## PbSnPF (space group Amm2), at 1 GPa
PW91 results
electronic DOS in a window of about ±0.2 eV centered on the Fermi energy: 0.245 states/eV per atom
mean carrier speed at the Fermi energy: 5.479 10⁵ m/s

## Ba2ZrSnSe6 (space group P4/mmm)
PBEsol results
electronic DOS in a window of about ±0.2 eV centered on the Fermi energy: 0.404 states/eV per atom

## Zr3Fe4Sb2 (space group P-62m), +4.5% uniaxial strain along [11-20], other dimensions held
PBEsol results
remark: doubtful: the average over energy may be far from the value at the Fermi level itself, and can even change the other way
electronic DOS in a window of about ±0.2 eV centered on the Fermi energy: 0.839 states/eV per atom

## Ca2TiCrO6 (space group P4/mmm), at 8 GPa
PBE results
electronic DOS in a window of about ±0.2 eV centered on the Fermi energy: 0.296 states/eV per atom
DOS spin polarization near E_F: 97.17 %
maximum site-projected spin moment: 1.791 Bohr magnetons

## MnNbP2 (space group P-3m1), at 4.5 GPa
rSCAN results
electronic DOS in a window of about ±0.2 eV centered on the Fermi energy: 0.487 states/eV per atom
mean carrier speed at the Fermi energy: 3.758 10⁵ m/s
DOS spin polarization near E_F: -26.86 %
maximum site-projected spin moment: 2.523 Bohr magnetons

## RuCoSi4 (space group R-3m), at 6 GPa
SCAN results
remark: doubtful: the cell may not be fully relaxed
electronic DOS in a window of about ±0.2 eV centered on the Fermi energy: 0.275 states/eV per atom

## Au2CdSnTe4 (space group I-42m), at 1 GPa
PBE results
electronic DOS in a window of about ±0.2 eV centered on the Fermi energy: 0.108 states/eV per atom

## TiMoSe2Te2 (space group P-6m2)
LDA results
electronic DOS in a window of about ±0.2 eV centered on the Fermi energy: 0.533 states/eV per atom

## Ba2CrVS6 (space group P-3m1), on the lattice of Ba2TiVS6
WC results
electronic DOS in a window of about ±0.2 eV centered on the Fermi energy: 0.368 states/eV per atom
DOS spin polarization near E_F: 54.25 %
maximum site-projected spin moment: 2.295 Bohr magnetons

## NiCuAl2 (space group P2/m), +0.5% biaxial strain in the (001) plane
WC results
electronic DOS in a window of about ±0.2 eV centered on the Fermi energy: 0.364 states/eV per atom
mean carrier speed at the Fermi energy: 6.663 10⁵ m/s

## TiWSi4 (space group Amm2), -3.6% biaxial strain in the (001) plane
PBE results
electronic DOS in a window of about ±0.2 eV centered on the Fermi energy: 0.565 states/eV per atom
E(ε) − E(0): 26.91 meV atom⁻¹
average of the two in-plane principal stresses (tension taken as positive): -7.367 GPa

## HfNbN2 (space group P-6m2), at 5 GPa
r2SCAN results
electronic DOS in a window of about ±0.2 eV centered on the Fermi energy: 0.330 states/eV per atom
mean carrier speed at the Fermi energy: 4.767 10⁵ m/s